Simulation summary

Task: estimate the r²SCAN+rVV10 result for LiMgPdGa (F-43m).
Answer: heat of formation -0.55 eV/atom

Task: estimate the DFT (r2SCAN) result for Sc6GeS5 (C2/m).
Answer: heat of formation -1.94 eV/atom

Task: estimate the DFT (r2SCAN) result for Mo6PbS8 Chevrel phase.
Answer: heat of formation -0.80 eV/atom

Task: estimate the DFT (r2SCAN) result for YPtBi (F-43m).
Answer: heat of formation -1.17 eV/atom

Q: What does DFT (r2SCAN) give for the Pt-Cd compound Pt3Cd (Cmmm)?
A: The heat of formation is -0.24 eV/atom.

Q: What does DFT (r2SCAN) give for hafnium titanium carbide (HfTi2C2) (R-3m)?
A: The heat of formation is -0.84 eV/atom.

Task: estimate the HSEsol result for silver bismuth rhodium sulfide (Ag8BiRh7S16) (Cm).
Answer: heat of formation -0.50 eV/atom

Task: estimate the hybrid DFT (HSE06) result for ZnGa2GeN4 (I-42m).
Answer: heat of formation -0.40 eV/atom

Q: What does r²SCAN+rVV10 give for Zn(C4H6N2)(HPO3) (P21/c)?
A: The heat of formation is -0.63 eV/atom.

Q: What does hybrid DFT (HSE06) give for Ga4GeSb2Te (I-42m)?
A: The heat of formation is -0.25 eV/atom.

Q: What does DFT (r2SCAN) give for the Dy-Mg-Co compound DyMgCo (Cmcm)?
A: The heat of formation is -0.13 eV/atom.

Q: What does DFT (r2SCAN) give for holmium nickel silicide (Ho2NiSi3) (P6/mmm)?
A: The heat of formation is -0.91 eV/atom.

Q: What does DFT (r2SCAN) give for gadolinium cobalt germanide (GdCoGe2) (Cmcm)?
A: The heat of formation is -0.52 eV/atom.

Task: estimate the DFT (r2SCAN) result for scheelite-type SmAsO4.
Answer: heat of formation -2.60 eV/atom

Task: estimate the DFT (r2SCAN) result for calcium lanthanum nickel silicide (CaLaNi2Si2) (P-3m1).
Answer: heat of formation -0.61 eV/atom

Q: What does DFT (r2SCAN) give for Zn2GaO2N (P63mc)?
A: The heat of formation is -1.31 eV/atom.

Q: What does DFT (r2SCAN) give for Heusler AlVCo2?
A: The heat of formation is -0.44 eV/atom.

Q: What does DFT (r2SCAN) give for strontium lanthanum oxide (Sr2La2O5) (Cmcm)?
A: The heat of formation is -3.31 eV/atom.

Q: What does r²SCAN+U give for HgMn15O4F24 (Cm)?
A: The heat of formation is -2.69 eV/atom.

Q: What does DFT (r2SCAN) give for the Hf-Ag compound HfAg (P4/nmm)?
A: The heat of formation is -0.11 eV/atom.

Q: What does revTPSS give for Sc4CN (P2/m)?
A: The heat of formation is -0.93 eV/atom.

Q: What does DFT (r2SCAN) give for silver cadmium aluminum oxide (AgCd2AlO4) (I-42m)?
A: The heat of formation is -1.63 eV/atom.

Q: What does DFT (r2SCAN) give for the Y-Ir-Al compound YIrAl (Pnma)?
A: The heat of formation is -1.02 eV/atom.

When Ni3Sn (P63/mmc) is measured, the formation enthalpy is -24.6 kcal/mol, or -0.267 eV/atom (MgCd3 type, 298 K).
Task: estimate the DFT-PBEsol result for the Ni-Sn compound Ni3Sn (P63/mmc).
Answer: heat of formation -0.22 eV/atom

Q: What does DFT (r2SCAN) give for the Np-Ru-Ga compound NpRuGa2 (P21/m)?
A: The heat of formation is -0.55 eV/atom.

Q: What does DFT (r2SCAN) give for cesium terbium sulfide (CsTbS2) (P63/mmc)?
A: The heat of formation is -2.15 eV/atom.

Task: estimate the r²SCAN+rVV10 result for potassium sodium aluminum sulfide (KNa3Al4S6) (C2/m).
Answer: heat of formation -1.29 eV/atom

Q: What does r²SCAN+rVV10 give for uranium tantalum carbide (UTaC2) (R-3m)?
A: The heat of formation is -0.61 eV/atom.

Q: What does DFT (r2SCAN) give for PrAuPb (P63/mmc)?
A: The heat of formation is -0.71 eV/atom.

Task: estimate the r²SCAN+U result for Cu32MgCd15O64 (I-4).
Answer: heat of formation -0.87 eV/atom

Q: What does DFT (r2SCAN) give for CaCrSi2O6 (C2/c)?
A: The heat of formation is -2.88 eV/atom.

Q: What does r²SCAN+D4 give for Sb2S (P-3m1)?
A: The heat of formation is -0.11 eV/atom.